Calculated properties

Hf2RuN3 (Immm) / r²SCAN+rVV10 / E_form: -1.27 eV atom⁻¹
NbPt2Ni (I-4m2, tetragonal) / PET-OMat-S (machine-learned potential) / E_form: -0.53 eV atom⁻¹
Ag2AuTlTiTe4 (P-42m) / DFT (r2SCAN) / E_form: -0.35 eV atom⁻¹
GaAl4N2As3 (R3m, rhombohedral) / PET-OMat-S (machine-learned potential) / E_form: -0.38 eV atom⁻¹
BaAcGaO4 (I4mm, tetragonal) / MACE-MPA-0 (machine-learned potential) / E_form: -2.77 eV atom⁻¹
CsLiTeBr6 (P312) / LAK (remark: doubtful: it includes the strain energy of another functional's geometry) / E_form: -1.22 eV atom⁻¹
YHfB4 (P6/mmm, hexagonal), 2 + 2 superlattice / SCAN / E_form: -0.83 eV atom⁻¹
BeHg6Se5Te2 (R3m, rhombohedral) / SevenNet-l3i5 (machine-learned potential) / E_form: -0.22 eV atom⁻¹
CsZn4P3 (R-3m, rhombohedral) / PET-OMat-S+D3(BJ) (machine-learned potential) / E_form: -0.27 eV atom⁻¹
TaTiMoP3 (R3) / DFT (r2SCAN) / E_form: -0.99 eV atom⁻¹
YPbO2Cl (I4mm, tetragonal) / hybrid DFT (HSE06) / E_form: -2.41 eV atom⁻¹
MgCd2Se2Te (Cmc21) / DFT (r2SCAN) / E_form: -0.91 eV atom⁻¹